First-principles data

With HSE06+D3(BJ), we obtain for a neutral P monovacancy in ordered AlP0.5As0.5 (R3m) (28-atom supercell) a calculated widest gap near the Fermi level of 1.300 eV, a calculated gap between filled and empty levels of 0.000 eV, a net spin moment of the cell of 1 μB and a largest spin moment on one atom of 0.058 μB.
With DFT-LDA, we obtain for a (010) slab of Ti3Cu2Al (Pmmn) (8.3 Å thick film) a mean distance to the nearest neighbour of 2.518 Å, a distance between the film's outermost nuclei of 6.806 Å and a shortest distance between two atoms of 2.495 Å.
Calculations on Pt3S2Se4 (P-3m1) with PBE+D3(BJ) yield a lattice constant a of 3.705 Å and a lattice constant c of 14.34 Å.
Calculations on a nanosheet of ZrSn2S6 with HSE06@PBE yield an electron affinity of 5.54 eV.
With DFT (PBE), we obtain for a neutral S interstitial in CdZnSSe (P3m1) (36-atom cell) a largest shift of a host atom of 1.045 Å.
With PBE+D3(BJ), we obtain for a neutral S monovacancy (site 1 of 4) in ordered W0.75Mo0.25S2 (P-6m2) (48 atoms per supercell, pure elements as reference) a formation energy of 3.48 eV.
With HSE06@PBE, we obtain for a (110) slab of chalcopyrite AgAlSe2 (I-42d) (4.2 Å thick film) an ionization energy of 6.80 eV.
Calculations on the (001) surface of IrSn4 (Ccce) (12.6 Å film) with DFT (PBEsol) yield a work function of 4.33 eV.
With r²SCAN+rVV10, we obtain for Fe2PtPd (I4/mmm) a magnetic moment of 1.75 μB per atom.
Calculations on ordered Zn0.5Cd0.5Ga2O4 (F-43m) with LDA (VWN) (remark: doubtful: it includes the strain energy of another functional's geometry) yield an energy of mixing from CdGa2O4 and ZnGa2O4 in the Fd-3m structure of 14.74 meV/atom.
Calculations on a (100) slab of CsTlP2S6 (Imm2) (10.6 Å thick film) with MACE-MPA-0 (machine-learned potential) yield a surface energy of 0.08 J/m².
Calculations on a nanosheet of ordered InSe0.75S0.25 (Cm) (thickness 1 layer) with PBEsol+D3(BJ) (remark: doubtful) yield an ionization energy of 6.15 eV.
Calculations on a (11-20) slab of HfMoCN (P3m1) (7.4 Å thick film) with DFT-LDA (remark: doubtful: it includes the strain energy of another functional's geometry) yield a surface energy of 3.21 J/m².
Calculations on CdSnTe3 (R3m) with MACE-MPA-0 (machine-learned potential) yield a formation energy of -0.20 eV per atom.
Calculations on the (001) surface of rock-salt HfN (Fm-3m) (13.6 Å film) with DFT (PBE) yield a work function of 2.31 eV. Experiment gives HfN (Fm-3m) a work function of 3.7 eV.
With DFT (PBE), we obtain for TaSiAs (P4/nmm) a lattice constant a of 3.516 Å, a lattice constant c of 7.935 Å, a density of 9.614 g/cm³, a mean distance to the nearest neighbour of 2.623 Å and a shortest distance between two atoms of 2.486 Å. Experimentally, it has a = 3.499, c = 7.857 Å (tetragonal).
Calculations on a nanosheet of TaTiS2Se2 (C2/m) (thickness 1 layer) with DFT-LDA (remark: doubtful: it includes the strain energy of another functional's geometry) yield a formation energy of -1.10 eV per atom.
Calculations on CdAgPO4 (Cmcm) with DFT-LDA yield a calculated band gap of 0.91 eV.
With HSE06 hybrid DFT, we obtain for a (010) slab of ordered AlP0.25As0.5Sb0.25 (Cm) (6.1 Å thick film) (remark: doubtful: the step to a band edge, which was taken from another method's bands, may not hold here) a calculated smallest direct gap of 0.781 eV.
Calculations on Ga3PAsSb (Imm2) with DFT (PBEsol) yield a calculated widest gap near the Fermi level of 0.254 eV and a calculated gap between filled and empty levels of 0.254 eV.
With DFT (PBEsol), we obtain for NbRu2Al (Fm-3m) a density of states within about 0.2 eV of the Fermi level of 0.086 states/eV per atom.
With DFT (PBEsol), we obtain for CdCrTe2 (R3m) a formation energy of 0.00 eV per atom.
With r2SCAN meta-GGA, we obtain for N substituting for O in wurtzite ZnO (P63mc) (25% N) (remark: doubtful) a net spin moment of the cell of 0.300 μB and a largest spin moment on one atom of 0.213 μB.
With DFT (PBEsol), we obtain for a La atom occupying an Y lattice site in M'-YTaO4 (P2/c) (sublattice concentration 1/4) a lattice constant a of 5.148 Å, a lattice constant b of 5.493 Å, a lattice constant c of 5.334 Å, a mean distance from the doped site to its 8 nearest neighbours of 2.449 Å and a change in volume per atom of 3.094 %.